DFT results

compound, space group, theory, formation energy [eV atom⁻¹]
ScNbB4, P6/mmm, r²SCAN, -0.94
triclinic KCu5V3O13, "P-1, no. 2", r2SCAN+U, -1.67
Fr3LaBi2O6, P-3m1, r2SCAN+rVV10, -1.96
cubic Ir2NiGa, "Fm-3m, no. 225", r²SCAN, -0.21
Hf2Hg, I4/mmm, r²SCAN, -0.17
monoclinic BaCoNbO5, "C2/c, no. 15", r2SCAN+U, -2.54
Sc2MgMn, P4/mmm, r²SCAN, -0.07
tetragonal Ni12Ga3Sn, "P4/mmm, no. 123", r²SCAN, -0.23
tetragonal GdPt2InSi, "P4/nmm, no. 129", r²SCAN, -1.05
triclinic C17H17BrO4, "P-1, no. 2", r2SCAN+rVV10, -0.19
monoclinic Y2Mn4Al3C3, "C2/c, no. 15", r²SCAN, -0.36
triclinic RbFe2AuBr8, "P-1, no. 2", r2SCAN+U+rVV10, -0.76
Sr2ScO3Br, P4/nmm, r2SCAN+rVV10, -3.28
monoclinic Ni6PtB3, "P21/m, no. 11", r²SCAN, -0.20
orthorhombic C2H7N7O3, "Fdd2, no. 43", r2SCAN+rVV10, -0.12
tetragonal Y5Rh2In, "I4/mcm, no. 140", r²SCAN, -0.67